Calculated properties

A hafnium–zirconium defect pair (HfY–ZrY) in cubic yttrium oxide (charge +1, spin 1/2, on the Y site with 6 O at a mean 2.28 Å and the Y site with 6 O at a mean 2.28 Å, about C1 symmetry, nucleus: O with 1 Zr at 2.13 Å and 3 Y at 2.26 to 2.33 Å, 2.13 Å from the atom with the most spin) was studied in HSE06, where its p-orbital spin population in the atom's PAW sphere equals 0.017 electrons.
Within HSE06, a carbon–sulfur defect pair (CO–SO) in baddeleyite-type hafnium oxide (charge -1, spin 1/2, on the O site with 4 Hf at a mean 2.20 Å and the O site with 3 Hf at a mean 2.08 Å, about C1 symmetry, nucleus: O with 3 Hf at 2.02 to 2.18 Å, 4.25 Å from the atom with the most spin) (remark: this charge is never the stable one) is found to have a p-orbital spin population in the atom's PAW sphere of 0.009 electrons.
A cadmium–fluorine defect pair (CdGa–FN) in α-gallium nitride (charge 0, spin 1/2, about C1 symmetry, nucleus: N with 4 Ga at 1.93 to 1.95 Å, 1.94 Å from the atom with the most spin, the higher in isotropic coupling's size of 2 such) was studied in HSE06 (remark: this charge is never the stable one), where its p-orbital spin population in the atom's PAW sphere equals 0.045 electrons.
Hf on Al's site next to Si on Al's site in wurtzite AlN (P63mc) (charge +1, spin 1/2, about C1 symmetry, nucleus: N with 1 Si at 1.73 Å, 2 Al at 1.92 to 1.94 Å and 1 Hf at 2.13 Å, 2.13 Å from the atom with the most spin) was studied in HSE06 (remark: sensitive to the k-mesh), where its p-orbital spin population in the atom's PAW sphere equals 0.007 electrons.
Within HSE06, an iron–hydrogen defect pair (Fe(Ga)–H(i)) in beta-gallium oxide (C2/m, monoclinic) (charge 0, spin 2, on the Ga site with 6 O at a mean 2.00 Å, about C1 symmetry, nucleus: O with 1 H at 0.99 Å, 2 Ga at 1.90 to 2.07 Å and 1 Fe at 2.30 Å, 2.3 Å from the atom with the most spin) is found to have a p-orbital spin population in the atom's PAW sphere of 0.014 electrons.
Within HSE06, zirconium-site cobalt (CoZr) in monoclinic zirconia (P21/c, monoclinic) (charge -2, spin 3/2, about C1 symmetry, nucleus: O with 3 Zr at 2.10 to 2.19 Å and 1 Co at 2.32 Å, 2.32 Å from the atom with the most spin) is found to have a p-orbital spin population in the atom's PAW sphere of 0.015 electrons.
Within HSE06, magnesium-site lead (PbMg) in rocksalt magnesium oxide (charge +1, spin 1/2, about Oh symmetry, nucleus: O with 5 Mg at 2.02 to 2.16 Å and 1 Pb at 2.24 Å, 2.24 Å from the atom with the most spin, mean of 6 alike) is found to have a p-orbital spin population in the atom's PAW sphere of 0.091 electrons.
Within HSE06, a lanthanum–yttrium defect pair (LaHf–YHf) in HZO (Pc, monoclinic) (polar orthorhombic phase, Hf and Zr in alternate (001) planes, charge -1, spin 1/2, about C1 symmetry, nucleus: O with 1 O at 2.13 Å, 1 Hf at 2.19 Å, 2 Zr at 2.19 to 2.28 Å and 1 Y at 2.38 Å, 2.13 Å from the atom with the most spin) (remark: this charge is never the stable one) is found to have a p-orbital spin population in the atom's PAW sphere of 0.326 electrons.